Calculated properties

- W2CSi (P-6m2): PBEsol Debye temperature from elastic wave velocities 516.2 K
- orthorhombic Be4CdSSe4 (Imm2, no. 44): PBEsol Debye temperature from elastic wave velocities 381.3 K
- tetragonal C2TaTi (P4/mmm, no. 123): optB88-vdW Debye temperature from elastic wave velocities 697.2 K
- tetragonal ordered In0.5Al0.5P (P-4m2, no. 115): PBE Debye temperature from elastic wave velocities 377.3 K
- tetragonal AgAlCo (I4mm, no. 107): PBEsol Debye temperature from elastic wave velocities 397.4 K
- In3AlSb4 (Pmm2): PBEsol Debye temperature from elastic wave velocities 209.5 K
- tetragonal Ga3P2Sb (I-4m2, no. 119): r2SCAN Debye temperature from elastic wave velocities 364.9 K
- trigonal LuO3Y (P3m1, no. 156): PBE Debye temperature from elastic wave velocities 328.0 K
- hexagonal InP (P-6m2, no. 187): PET-OMAD-S (machine-learned potential) Debye temperature from elastic wave velocities 242.4 K; vs experimental value: InP (F-43m): Debye temperature = 425 K
- orthorhombic O5SbTa (Pmc21, no. 26): PBEsol Debye temperature from elastic wave velocities 446.7 K
- tetragonal Al2HfMgO6 (P4/mmm, no. 123): PBE Debye temperature from elastic wave velocities 675.5 K
- trigonal ordered Mg0.5Zn0.5Se (P3m1, no. 156): PBEsol Debye temperature from elastic wave velocities 245.9 K